Simulation summary

monoclinic WCdF<sub>6</sub> (C2/m, No. 12) | r2SCAN+U+rVV10 | m<sub>e</sub>*[001] 7.5 m0
Cs3Cr2SnCl9 (C2) | r2SCAN+U+rVV10 | electron effective mass along a direction 6° from [101] 0.32 m0 | electron effective mass along a direction 12° from [10−1] 1.8 m0 | electron m* (∥ b) 5.9 m0
orthorhombic ULa<sub>2</sub>O<sub>6</sub> (Immm, No. 71) | r²SCAN | conduction-band effective mass along a 1.6 m0
orthorhombic PdPb<sub>2</sub>F<sub>6</sub> (Cmce, No. 64) | r²SCAN | conduction-band effective mass along a 1.7 m0 | m<sub>e</sub>*[001] 2.1 m0 | electron m* (∥ b) 2.3 m0
monoclinic C<sub>2</sub>H<sub>10</sub>F<sub>10</sub>N<sub>2</sub>Np<sub>2</sub> (C2/c, No. 15) | r2SCAN+rVV10 | m<sub>e</sub>*[001] 19 m0 | electron m* (∥ b) 20 m0
rhombohedral Sc<sub>3</sub>CeLi<sub>4</sub>Se<sub>8</sub> (R-3m, No. 166) | r²SCAN | m<sub>e</sub>* in the ab plane 0.61 m0 | m<sub>e</sub>*[001] 1.0 m0
trigonal RaLiPO<sub>4</sub> (P31c, No. 159) | r²SCAN | m<sub>e</sub>* in the ab plane 0.46 m0 | m<sub>e</sub>*[001] 0.56 m0
monoclinic LaAsP<sub>4</sub> (P2<sub>1</sub>/m, No. 11) | r²SCAN | electron effective mass along a direction 12° from [101] 0.33 m0 | electron effective mass along a direction 7° from [10−1] 0.59 m0 | electron m* (∥ b) 0.76 m0
NaCoAsCl6 (P312) | r2SCAN+U | m<sub>e</sub>* in the ab plane 17 m0
SrCr(PO4)2 (P-1) | r2SCAN+U | electron effective mass along a direction 16° from [110] 18 m0 | electron effective mass along a direction 14° from [1−1−1] 31 m0
monoclinic VB<sub>2</sub>O<sub>4</sub> (C2/c, No. 15) | r2SCAN+U | electron m* (∥ b) 2.5 m0 | conduction-band effective mass along the bc-plane normal 6.4 m0 | m<sub>e</sub>*[001] 21 m0
monoclinic indium zinc sulfide (P2/m, No. 10) | r2SCAN+rVV10 | electron effective mass in a direction tilted 2 degrees from the c axis 0.23 m0 | conduction-band effective mass normal to that direction 0.20 m0